Computed values

Within RPBE ΔSCF on r2SCAN+rVV10 geometries, a surface Ru atom (bonded to 6 Al and 4 Ru, and to Cl of the adsorbate; level with the adsorbate-free surface's top heavy atom; one of 4 alike) beside intact adsorbed TiCl4 on clean RuAl(110) (surface coverage 1.00 nm⁻²) (remark: its lab check passed, but had no case like this; partly dissociated, with a bond stretched by over 18%; its calibration, in a metal, may not carry over; at best metastable, as a reacted form is lower) is found to have a Ru 3d5/2 core-electron binding energy (CEBE) from E_F on a scale anchored to one measured line of 278.64 eV.
Within PBEsol ΔSCF on r2SCAN+rVV10 geometries, a surface Ru atom (bonded to 9 Ru, and to 2 C of the adsorbate; 0.1 Å above the adsorbate-free surface's top heavy atom) beside intact adsorbed C2H4 on Ru(0001) (clean surface) (surface coverage 0.99 nm⁻²) is found to have a Ru 3d5/2 core-electron binding energy (CEBE) from E_F on a scale anchored to one measured line of 279.88 eV and a Ru 3d5/2 core-level shift with respect to the substrate line of -0.11 eV.
A Ru atom (in C8H8O2Ru; bonded to 6 C, and to N of the surface) of the adsorbed product of the step Ru(chd)(CO)3 → Ru(chd)(CO)2* + CO (chd = 1,3-cyclohexadiene) on β-Si3N4(0001) with 6.0 NH2 and 6.0 NH per nm² (coverage 0.67 per nm²) was studied in HSE06 ΔSCF on r2SCAN+rVV10 geometries (remark: its lab check passed, but had no case like this; its calibration, in a metal, may not carry over; the product may have lower forms; less sure for a transition metal in a compound), where its BE(Ru 3d5/2) relative to E_vac of the surface prior to adsorption (single-line experimental calibration) equals 284.89 eV.
Within RPBE ΔSCF on r2SCAN+rVV10 geometries, a Ru atom (in C14H17Ru; bonded to 6 C, and to 3 Ir of the surface) of reacted Ru(EtCp)2 (split into C14H17Ru (on Ir) and H (on Ir)) on bare Ir(111) (coverage 0.98 per nm²) (remark: its lab check passed, but had no case like this; its calibration, in a metal, may not carry over; other products may be lower; less sure for a transition metal in a compound) is found to have a Ru 3d5/2 core-electron binding energy (CEBE) from E_F on a scale anchored to one measured line of 279.93 eV.